compound	space group	system	method	remark	result
orthorhombic Co2NiAgAl4	No. 65	(100) face, 6.0 Å thick film	PBEsol	-	density of states within about 0.2 eV of the Fermi energy 0.526 states/eV per atom
monoclinic Au6Ag2In	No. 12	-	r2SCAN	doubtful	density of states within about 0.2 eV of the Fermi energy 0.235 states/eV per atom
rhombohedral Co4Cu	No. 166	(10-11) face, 8.5 Å thick film	r2SCAN	-	density of states within about 0.2 eV of the Fermi energy 0.664 states/eV per atom; spin polarization near the Fermi level -59.28 %; maximum local spin moment 2.010 Bohr magnetons
monoclinic W5Mo7	No. 12	(100) face, 20.0 Å thick film	HSE12	-	density of states within about 0.2 eV of the Fermi energy 0.397 states/eV per atom
monoclinic TiWNi2Si2	No. 11	(010) face, 9.0 Å thick film	optB86b-vdW	-	density of states within about 0.2 eV of the Fermi energy 0.729 states/eV per atom
tetragonal BaPd2Sn2	No. 129	(100) face, 4.7 Å thick film	HSE06	-	density of states within about 0.2 eV of the Fermi energy 0.499 states/eV per atom
Heusler ZrNi2Ga	-	(110) face, 10.7 Å thick film	rev-vdW-DF2	-	density of states within about 0.2 eV of the Fermi energy 0.666 states/eV per atom
tetragonal W2MoGe3Si3	No. 107	(110) face, 6.9 Å thick film	PBEsol	-	density of states within about 0.2 eV of the Fermi energy 0.709 states/eV per atom
La5IrGa2	Pbam	(010) surface, 18.1 Å film	HSE06	-	density of states within about 0.2 eV of the Fermi energy 0.788 states/eV per atom
tetragonal TaCo4Al3	No. 139	(100) face, 4.1 Å thick film	HSE06	-	density of states within about 0.2 eV of the Fermi energy 0.231 states/eV per atom; spin polarization near the Fermi level 33.98 %; maximum local spin moment 1.630 Bohr magnetons
tetragonal Zr2AgAl2	No. 127	(100) face, 13.2 Å thick film	r2SCAN	-	density of states within about 0.2 eV of the Fermi energy 0.541 states/eV per atom
monoclinic HfTaSSe3	No. 6	two-dimensional (2D) nanosheet, 1-layer-thick film	LDA	-	density of states within about 0.2 eV of the Fermi energy 0.366 states/eV per atom
tetragonal Pt3Cu2	No. 83	(110) face, 12.9 Å thick film	PBEsol	-	density of states within about 0.2 eV of the Fermi energy 0.983 states/eV per atom
V8Au	I4/mmm	(110) surface, 6.3 Å film	PBEsol	-	density of states within about 0.2 eV of the Fermi energy 1.714 states/eV per atom
orthorhombic CaZn2GaAl	No. 44	(100) face, 10.2 Å thick film	PBEsol	doubtful	density of states within about 0.2 eV of the Fermi energy 0.407 states/eV per atom
Y5RuCu4	-	film with its surfaces parallel to the (110) planes, ≈7 Å thick, Cu → Au substitution at the outermost Cu sites	r2SCAN	-	density of states within about 0.2 eV of the Fermi energy 0.736 states/eV per atom
NbW3	Fm-3m	(110) surface, 9.0 Å film	WC	-	density of states within about 0.2 eV of the Fermi energy 0.705 states/eV per atom
NbMo	Pm-3m	(110) surface, 11.3 Å film	WC	-	density of states within about 0.2 eV of the Fermi energy 0.842 states/eV per atom
cubic ZrNiCuAl	No. 216	-	vdW-DF-cx	-	density of states within about 0.2 eV of the Fermi energy 0.449 states/eV per atom; mean Fermi velocity ⟨vF⟩ 3.764 10⁵ m/s
ordered NbW0.5Mo0.5	-	film with its surfaces parallel to the (110) planes, ≈9 Å thick, Mo → Cr substitution at the outermost Mo sites	r2SCAN	-	density of states within about 0.2 eV of the Fermi energy 0.884 states/eV per atom; spin polarization near the Fermi level 0.44 %; maximum local spin moment 2.996 Bohr magnetons
tetragonal CaMnFeSi2	No. 119	(100) face, 7.7 Å thick film	optB86b-vdW	-	density of states within about 0.2 eV of the Fermi energy 0.719 states/eV per atom; maximum local spin moment 2.918 Bohr magnetons
tetragonal ordered InP0.2As0.8	No. 139	(100) face, 4.0 Å thick film	WC	-	density of states within about 0.2 eV of the Fermi energy 0.314 states/eV per atom
Ca3PdCu	-	film with its surfaces parallel to the (010) planes, approximately 8 Å thick, indexed in the ordered unit cell, with Ba on the outermost Ca sites	r2SCAN	-	density of states within about 0.2 eV of the Fermi energy 0.560 states/eV per atom
Pb2CGe	R3m	(11-20) surface, 6.1 Å film	PBEsol	-	density of states within about 0.2 eV of the Fermi energy 0.323 states/eV per atom